DFT results

We ran r²SCAN on CoZr3Se6 (R-3) and found that its nearest-neighbour Co–Se distance is 2.60 angstrom and its nearest-neighbour Zr–Se distance is 2.70 angstrom.
We ran r²SCAN on Ba3Ir2Ga4 (C2/m) and found that its nearest-neighbour Ir–Ga distance is 2.44 angstrom, its nearest-neighbour Ba–Ir distance is 3.28 angstrom and its nearest-neighbour Ba–Ga distance is 3.40 angstrom.
When C38H34N6 (P-1) is calculated with r²SCAN+rVV10, the nearest-neighbour H–N distance is 1.01 angstrom, the nearest-neighbour C–H distance is 1.08 angstrom, the nearest-neighbour C–N distance is 1.29 angstrom and the smallest carbon–carbon separation d_min is 1.37 angstrom.
When Ca2TiRh5Si2 (P4/mbm) is calculated with r²SCAN, the nearest-neighbour Rh–Si distance is 2.38 angstrom, the nearest-neighbour Ti–Rh distance is 2.72 angstrom and the nearest-neighbour Ca–Si distance is 2.82 angstrom.
We ran r²SCAN on La12Ru6In (Im-3) and found that its nearest-neighbour La–Ru distance is 2.61 angstrom and its nearest-neighbour La–In distance is 3.82 angstrom.
When HfZrPt4Al2 (P-6m2) is calculated with r²SCAN, the nearest-neighbour Pt–Al distance is 2.57 angstrom, the nearest-neighbour Hf–Pt distance is 2.83 angstrom and the nearest-neighbour Zr–Pt distance is 2.84 angstrom.
We ran r²SCAN on GdAg2O4 (C2/c) and found that its nearest-neighbour Ag–O distance is 2.00 angstrom and its nearest-neighbour Gd–O distance is 2.41 angstrom.
When Y6Pt13Al4 (Im-3m) is calculated with r²SCAN, the nearest-neighbour Pt–Al distance is 2.55 angstrom and the nearest-neighbour Y–Pt distance is 2.85 angstrom.
When RbBa2Bi3O9 (P-3m1) is calculated with r²SCAN, the nearest-neighbour Bi–O distance is 2.15 angstrom, the nearest-neighbour Ba–O distance is 2.96 angstrom and the nearest-neighbour Rb–O distance is 3.05 angstrom.
We ran r²SCAN on YRhC2 (Amm2) and found that its smallest carbon–carbon separation d_min is 1.34 angstrom, its nearest-neighbour Rh–C distance is 2.06 angstrom and its nearest-neighbour Y–C distance is 2.71 angstrom.